Computed values

PET-OMat-S (machine-learned potential) predicts that AgHg₂AlS₄ (I4̄2m) has a cell volume per atom of 24.2 Å³ per atom.